Simulation summary

Q: What does transition-state theory on r²SCAN+rVV10 give for MoO2Cl2 adsorbed on a full inhibitor layer of bis(dimethylamino)dimethylsilane (bound by SiMe2(NMe2)2 + H* → SiC4H12N* + C2H7N; 2.1 per nm²) on amorphous SiO2 with 4.1 OH/nm² (cell footprint 1.45 nm², gas pressure set to 10 Pa) (remark: not checked against measurements; one patch of a glass that a learned potential made; the slab has a lower form; with estimated vibrations)?
A: The log10 of the equilibrium site occupancy (fraction of sites) by the intact molecule at 400 °C, neglecting reactions is -7.0.

Q: What does transition-state theory on optB88-vdW//r²SCAN+rVV10 give for MoCl5 adsorbed on a full inhibitor layer of pentanenitrile (bound by BuCN → C5H8N* + ½ H2; 2.7 per nm²) on bare W(110) (1.48 nm² cell, gas at 10 Pa) (remark: not checked against measurements; with estimated vibrations)?
A: The log10 of the equilibrium site occupancy (fraction of sites) by the intact molecule at 400 °C, neglecting reactions is -2.1.

Q: What does transition-state theory on optB88-vdW//r²SCAN+rVV10 give for (benzene)(1,3-cyclohexadiene)ruthenium adsorbed on bare Ru(0001) (1.01 nm² cell, gas at 10 Pa) (remark: not checked against measurements; crowded by its periodic images; the adsorbed molecule has a nearly broken bond)?
A: The log10 of the equilibrium site occupancy (fraction of sites) by the intact molecule at 250 °C, neglecting reactions is 0.0.

Task: estimate the transition-state theory on optB88-vdW//r²SCAN+rVV10 result for tricarbonyl(trimethylenemethane)ruthenium adsorbed on a full inhibitor layer of 1,2,4-triazole (bound by triazole + NH2* → C2H2N3* + NH3; 3.4 per nm²), less one molecule per cell, on amorphous Si3N4 with surface densities of 4.3 NH2 and 4.3 NH per nm² (cell footprint 1.16 nm², gas pressure set to 10 Pa) (remark: not checked against measurements; one patch of a glass that a learned potential made; the slab has a lower form; with estimated vibrations).
Answer: log10 of the equilibrium site occupancy (fraction of sites) by the intact molecule at 250 °C, neglecting reactions -5.2